r2SCAN+rVV10 gives the (0001) facet of gallium(III) sulfide in #166 (top layer S, then Ga, from the bulk band edges) an E_vac − E_CBM of 6.23 eV.
r2SCAN+rVV10 gives the (110) facet of ZnSnSbP in #9 (top layer half a plane of Sb, then Zn) a surface energy γ̄ (mean of top and bottom surfaces) of 0.76 J/m2, a bulk CBM minus lowest unoccupied surface-state energy of 0.44 eV and a mean direction-averaged surface stress (tensile positive) of 1.8 N/m.
DFT-HSE06 gives interstitial carbon (C_i) diffusion in magnesium oxide in #225 (rock-salt, q=+4) a migration barrier in all three dimensions of 2.69 eV.
r2SCAN with HSE06 band edges gives substitutional magnesium on the gallium site in ZB gallium arsenide (growth conditions giving the lowest defect formation energy) an E_f(q = 0, EF = E_VBM) of 1.03 eV and an E_f(q = -1, EF = E_VBM) of 1.07 eV.
r2SCAN+rVV10 with HSE06 band edges predicts that substitutional fluorine on the selenium site in ordered Mg0.5Zn0.5Se in #122 has a free-to-bound emission linewidth at 300 K (hole capture in charge state -1) of 0.50 eV.
r2SCAN with HSE06 band edges gives Ba vacancy in BaY4Si5O17 in P21/m an ε(-1/-2) − Ev of 2.05 eV and an Ec − ε(-1/-2) of 4.59 eV.
DFT-HSE06 gives antisite gallium on the zinc sublattice neighboring substitutional silicon on the gallium site in IGZO in #10 (ordered alloy structure) (remark: shallow levels aren't counted) an only stable defect charge of 2 e.
DFT-r2SCAN predicts that the (001) facet of SrMnRuAs2 (strontium manganese ruthenium arsenide) in #119 (top layer half a plane of Sr, then As) has a change in distance of the outermost Sr atoms from the slab midplane on relaxation of -0.42 Å.
r2SCAN+U predicts that the (010) facet of sodium hexafluorovanadate(III) in #14 (top layer F, then F, from the bulk band edges) has an ionization potential (IP) of 5.82 eV.
DFT-HSE06 gives substitutional chlorine on the oxygen site in CuNb13O33 (copper niobium oxide) in #12 (Wyckoff position 4i (0.2, 0, 0.53)) (remark: By its imaginary polar vibration the perfect crystal would distort at 0 K, and these numbers are for the undistorted form) an ε(+1/0) − Ev of 1.97 eV and a donor ionization energy (+1/0) of 0.00 eV.
r2SCAN+U predicts that the (101) facet of Cs2KCoF6 (cesium potassium cobalt fluoride) in #71 (top layer half a plane of K, then Cs, from the bulk band edges) has an E_vac − E_CBM of 2.86 eV.
r2SCAN+U predicts that the (100) facet of β-iron(II) sulfate (top layer O, then S and 3 O) has an atom-projected moment m of the Fe atoms closest to the surface of 3.34 μ_B.
r2SCAN+rVV10 gives the (100) facet of Sr2ScAlSe5 (strontium scandium aluminum selenide) in #36 (top layer Sr2ScAlSe5, then Sr2ScAlSe5) a surface energy γ of 0.94 J/m2.
DFT-r2SCAN gives a neutral Cr vacancy in CrNb3S6 in P6322 (Cr-rich) an E_form of 1.71 eV.
DFT-HSE06 gives substitutional chlorine on the oxygen site neighboring substitutional zirconium on the gallium site in β-gallium(III) oxide in #12 (remark: the host may rearrange around Cl_O–Zr_Ga(0); at or just beyond a band edge in HSE06) an ε(+2/0) − Ev of 4.48 eV and an Ec − ε(+2/0) of -0.29 eV.
DFT-r2SCAN gives the (001) surface of BaPt(PO4)2 in C2/m (ending in half a plane of Ba over O, from the bulk band edges) an E_vac − E_CBM of 1.16 eV.
r2SCAN+rVV10 predicts that the (110) facet of HgCd2SeS2 in #36 (top layer HgCdSeS, then Cd2S2, from the bulk band edges) has an ionization potential (IP) of 5.97 eV.
r2SCAN+rVV10 with HSE06 band edges gives substitutional phosphorus on the selenium site in beta-indium monoselenide a ZPL energy for electron capture by the 0 charge state of 0.97 eV, a reorganization energy for electron capture by the q = 0 defect of 0.26 eV, an avg. phonon energy (e⁻ capture at q = 0) of 17 meV, a lower-bound Huang-Rhys factor for capture of an electron by the defect with charge 0 of 15.3, a classical barrier for nonradiative electron capture in the 0 charge state of 0.49 eV and an Eem (radiative e⁻ capture, initial charge 0) of 0.71 eV.
r2SCAN+rVV10 with HSE06 band edges predicts that S on O's site in C9H7NO4Zn in C2/c (site 8f at 0.21 0.01 0.3) has an unpaired electron count at charge +1 of 1 and an unpaired electron count at charge 0 of 0.00.
r2SCAN+U gives the (011) facet of Rb2VO(P2O7) in #19 (top layer O (out of 3 O), then 2 O (out of 3 O) and RbO) a surface energy γ of 0.70 J/m2.
r2SCAN with HSE06 band edges gives substitutional fluorine on the oxygen site in KAgO (potassium silver oxide) in #139 (growth conditions giving the lowest defect formation energy) a formation energy with the Fermi level at midgap of 2.28 eV.
DFT-r2SCAN gives a neutral nickel-site vacancy in Sc2Ni2Si3 (scandium nickel silicide) in #63 (under nickel-rich conditions) an E_form of 2.05 eV.
RPA+ on HSE06's orbitals gives interstitial cobalt (Co_i) diffusion in silicon carbide (4H, q=0, unpaired electrons: 1) (remark: this method missed its lab check) a (0 0 1) in-plane migration barrier of 1.95 eV.
DFT-r2SCAN gives the (0001) facet of Fe2Al intermetallic in #164 (top layer Al, then Fe) a WF of 4.07 eV.